First-principles data

With r2SCAN, we obtain for hexagonal Ti5Sb3 (P63/mcm) a ΔE_f of -0.54 eV atom⁻¹.

Calculations on tetragonal HfScN2 (I41/amd) with r2SCAN yield a ΔE_f of -2.11 eV atom⁻¹.

Calculations on ScMg3Al4B16 (P6/mmm) with r2SCAN yield a ΔE_f of -0.27 eV atom⁻¹.

With r2SCAN, we obtain for Ag2BeSiS4 (I-4) a ΔE_f of -0.66 eV atom⁻¹.

With r²SCAN+U, we obtain for rhombohedral Fe2MnGeO6 (R3) a ΔE_f of -1.81 eV atom⁻¹.

Calculations on HfTeO5 (C2/c) with r2SCAN yield a ΔE_f of -2.19 eV atom⁻¹.

Calculations on monoclinic Au2SbAsTe2 (Cc) with r²SCAN+rVV10 yield a ΔE_f of -0.08 eV atom⁻¹.

Calculations on orthorhombic gallium antimonate (GaSbO4) (Cmmm) with r2SCAN yield a ΔE_f of -1.78 eV atom⁻¹.

Calculations on CsNiCuP2 (P4/nmm) with r2SCAN yield a ΔE_f of -0.40 eV atom⁻¹.

With r²SCAN+rVV10, we obtain for monoclinic FeSeS (P21/c) a ΔE_f of -0.44 eV atom⁻¹.

With r²SCAN+rVV10, we obtain for monoclinic silver thiophosphate (Ag3PS4) (Cm) a ΔE_f of -0.24 eV atom⁻¹.

Calculations on cubic GaSc3O (Pm-3m) with r2SCAN yield a ΔE_f of -1.64 eV atom⁻¹.

As measured, Bi2Te2Se (R-3m) has a formation enthalpy of -0.232 eV/atom. With r²SCAN+rVV10, we obtain for tetradymite-type Bi2Te2Se (R-3m) a ΔE_f of -0.34 eV atom⁻¹.

With r2SCAN, we obtain for orthorhombic ScSr3As3 (Cmce) a ΔE_f of -1.40 eV atom⁻¹.

With r2SCAN, we obtain for trigonal Nb2B2C (P-3m1) a ΔE_f of -0.71 eV atom⁻¹.

Calculations on Pt4ZnSi3 (R3) with PBEsol yield a ΔE_f of -0.56 eV atom⁻¹.

Calculations on ScZr2N3 (Immm) with r2SCAN yield a ΔE_f of -2.05 eV atom⁻¹.

Calculations on orthorhombic Ga2Sc2Sr3BaO10 (Ama2) with r2SCAN yield a ΔE_f of -3.04 eV atom⁻¹.

Calculations on orthorhombic DyCsSb2TeSe4 (Pnma) with r²SCAN+rVV10 yield a ΔE_f of -1.02 eV atom⁻¹.

Calculations on orthorhombic CuBiO2 (Pbca) with r²SCAN+U yield a ΔE_f of -0.96 eV atom⁻¹.

Calculations on Y4BrCl3 (P3m1) with r²SCAN+rVV10 yield a ΔE_f of -1.73 eV atom⁻¹.

Calculations on monoclinic ordered Mg0.5Hg0.5Sb (P21/c) with r2SCAN yield a ΔE_f of -0.14 eV atom⁻¹.

With r²SCAN+rVV10, we obtain for tetragonal Pb3Nb4Te (P4/nmm) a ΔE_f of -0.11 eV atom⁻¹.

Calculations on orthorhombic WVC (P21212) with r2SCAN yield a ΔE_f of -0.35 eV atom⁻¹.

With r²SCAN+rVV10, we obtain for triclinic SiPF7 (P1) a ΔE_f of -3.00 eV atom⁻¹.

With r2SCAN, we obtain for tetragonal PtZn4O5 (P42/mmc) a ΔE_f of -1.37 eV atom⁻¹.

With r2SCAN, we obtain for monoclinic GaInAg2Te2Se2 (C2) a ΔE_f of -0.43 eV atom⁻¹.

With r2SCAN, we obtain for monoclinic Sn2AlF7 (C2/m) a ΔE_f of -2.96 eV atom⁻¹.

Calculations on orthorhombic Ti2GaCu2LiO8 (Imm2) with r²SCAN+U yield a ΔE_f of -2.24 eV atom⁻¹.

Calculations on orthorhombic Al2GaBO6 (Pnma) with r2SCAN yield a ΔE_f of -2.82 eV atom⁻¹.

Calculations on CHOF3 (Cmc21) with r²SCAN+rVV10 yield a ΔE_f of -1.70 eV atom⁻¹.

Calculations on orthorhombic BiAsO3 (Pnn2) with r²SCAN+D4 yield a ΔE_f of -1.36 eV atom⁻¹.